(100)-oriented Ru1 Y2 surface (No. 62) by r2SCAN → surface formation energy 0.93 J m⁻²
(11-1)-oriented Ca2 O6 Sb1 Sc1 surface (No. 14) by r2SCAN → surface formation energy 1.42 J m⁻²
(100)-oriented CuAu-type In0.5Ga0.5As surface by r2SCAN+rVV10 → surface formation energy 0.75 J m⁻²
(10-12)-oriented N1 Sc2 Sn1 surface (No. 194) by r2SCAN+rVV10 → surface formation energy 1.62 J m⁻²
(10-11)-oriented Co4 Ga1 Ge3 surface (No. 146) by r2SCAN → surface formation energy 1.41 J m⁻²
(114)-oriented As2 Ba1 Pt2 surface (No. 139) by r2SCAN → surface formation energy 0.57 J m⁻²
Y4Si3 (I-43d), (211) surface by r2SCAN → surface formation energy 1.34 J m⁻²
Lu2MnSe4 (Fd-3m), (310) surface by r2SCAN → surface formation energy 0.67 J m⁻²
(112)-oriented Ga4 Hf1 V2 surface (No. 139) by r2SCAN → surface formation energy 1.76 J m⁻²
(131)-oriented C2 Y3 surface (No. 12) by r2SCAN → surface formation energy 0.98 J m⁻²
(311)-oriented MgCu2-type SrAl2 surface (No. 227) by r2SCAN → surface formation energy 0.80 J m⁻²
(130)-oriented Al1 O1 Zr3 surface (No. 63) by r2SCAN → surface formation energy 1.63 J m⁻²
(101)-oriented Al2 Ca5 surface (No. 72) by r2SCAN → surface formation energy 0.64 J m⁻²
(112)-oriented B2 Co1 W2 surface (No. 71), no spin by r2SCAN → surface formation energy 3.28 J m⁻²
(11-24)-oriented Al1 Ti2 surface (No. 194) by r2SCAN → surface formation energy 2.16 J m⁻²
FePd15Sn4 (P4/mmm), (112) surface by r2SCAN → surface formation energy 1.50 J m⁻²
(110)-oriented Mg2 Rh3 Si1 surface (No. 65) by r2SCAN → surface formation energy 2.00 J m⁻²
(231)-oriented Pt4 V1 surface (No. 87) by r2SCAN → surface formation energy 1.98 J m⁻²
(111)-oriented O5 S1 Ti1 surface (No. 15) by r2SCAN (remark: perhaps lowered by a distortion) → surface formation energy 0.65 J m⁻²
Sc6Te2Se (C2/m), (100) surface by r2SCAN → surface formation energy 0.93 J m⁻²
(110)-oriented C2H6TeI2 surface (No. 15) by r2SCAN → surface formation energy 0.03 J m⁻²
(110)-oriented Fe1 Nb4 P1 surface (No. 97) by r2SCAN → surface formation energy 2.59 J m⁻²
(001)-oriented Al3 La1 Pd1 surface (No. 107) by r2SCAN → surface formation energy 1.38 J m⁻²
(11-20)-oriented Al1 Bi1 Cd1 Te1 surface (No. 160) by r2SCAN+rVV10 → surface formation energy 0.45 J m⁻²